Simulation summary

[RPBE//rev-vdW-DF2] surface step BH3* + Br* → BH2* + HBr* on the (110) face of tungsten (remark: not checked against measurements): energy of reaction with all species adsorbed separately = 2.08 eV
[rev-vdW-DF2] Br loss from SiBrN(CH3)2* to give SiN(CH3)2* and Br* on Si-terminated C49-TiSi2(021) (a axis shortest, b axis longest) (remark: not checked against measurements): energy of reaction with all species adsorbed separately = -0.54 eV
[HSE06-D3(BJ)//r2SCAN+rVV10] (110)-oriented GaP surface, otherwise free of adsorbates, reaction Cl* + H* → HCl(g) (recombinative desorption) at two top atoms that face each other across a trough (Ga-Cl and P-H), 1.25 nm² cell (remark: not checked against measurements): energy of the separated products relative to the initial state = 1.41 eV, reaction energy to the adsorbed products, before desorption = 1.02 eV, gaseous product desorption energy = 0.39 eV
[rev-vdW-DF2//r2SCAN+rVV10] (0001)-oriented 4H-SiC in which every outermost silicon atom carries one hydrogen atom, etch step (*C)2SiH2 + H(g) → (*C)SiH2• + *CH (H• breaking the Si-C back bond, from the C side; once the site has reacted with 1 H2), 0.98 nm² cell (remark: not checked against measurements; on the hexagonally stacked one of this polytype's two terraces; other bonds change too): ΔE (separated reactants → product) = -0.53 eV
[RPBE//rev-vdW-DF2] AlHI2* → AlI2* + H* step on the (001) face of Al/Cu-terminated η2-CuAl, indexed with b < c < a (remark: this method puts whole depositions too far uphill): energy of reaction with all species adsorbed separately = 0.23 eV
[rev-vdW-DF2 on r2SCAN+rVV10 geometries] Hf2Si2O5N2 in non-crystalline form, reaction Hf-O + HCl → Hf-Cl + H-O of one molecule with one Hf-O bond, at one 2.33 Å bond picked as typical, with the attacked Hf bonded to 5 O and 3 N, and the leaving O to 1 Si and 2 Hf at angles of 92° and 100° to the bond (remark: the same calculation in r2SCAN+rVV10 missed its lab check on reaction energies; a learned potential made the glass; other bonds change too; the search is unsure in glasses with a metal; the molecule falls apart with no barrier; includes a lasting rearrangement of the glass): energy of the product minus that of the free molecule plus the empty glass = 0.42 eV
[rev-vdW-DF2] CH3OH* → CH2OH* + H* on Mo(110) precovered with 6.2 I/nm², 1.12 nm² cell (remark: not checked against measurements): energy of reaction with all species adsorbed separately = 0.09 eV
[RPBE//r2SCAN+rVV10] a-SiO2 with 2.1 OSiMe3/nm² and 2.1 OH/nm², etch step (*O)3Si(OH) + HF(g) + NH3(g) → (*O)3SiF + H2O(g) + NH3(g) (HF replacing OH, with NH3 as the proton's relay), at the Si that starts bonded to O at 1.60, O at 1.61, O at 1.62 and O at 1.65 Å, whose 1.62 Å bond breaks, 1.45 nm² cell (remark: not checked against measurements; one patch of a glass that a learned potential made; one site of one small amorphous model): overall reaction energy (isolated reactants to isolated products) = -0.23 eV, reaction energy before product desorption (relative to isolated reactants) = -0.63 eV, total desorption energy of the two gaseous products = 0.40 eV